Formula; Space group; Method; Lowest optical-branch frequency at the BZ center (negative for an imaginary mode) [cm-1]
AlInCdO4; R3m; DFT-PBEsol; 68.10
MoSi3C4; P3m1; DFT-PBEsol; 75.37
NiPtCo; P3m1; EAM (force field); 82.12
Nb4CN2; I4/mmm; DFT-PBE; 145.8
Mo6C5; C2/m; DFT-PBEsol; 110.6
Sn2GeSi; R3m; PET-OMat-S+D3(BJ) (machine-learned potential); 40.91
Mo2Ta2CN; I-4m2; DFT-PBEsol; 147.7
Co2FeMn; Imm2; MACE-MPA-0 (machine-learned potential); 108.0
PbSiAs2; R3m; SevenNet-0+D3(BJ) (machine-learned potential); 14.23
Ni3PtFe2; P4/mmm; DFT-PBEsol; 84.92
Zn2CuAg; P4/mmm; DFT-PBE; 95.13
Y3C2Br; P-3m1; DFT (LDA); -194.4
Sn2CuAu; P-6m2; MACE-MPA-0 (machine-learned potential); 40.79
Zr4HfN5; I4/m; DFT-PBEsol; 139.0
GaAl4P4As; R3m; DFT-PBEsol; 55.81
AlIn4As5; I-4m2; PET-OMat-S+D3(BJ) (machine-learned potential); 42.45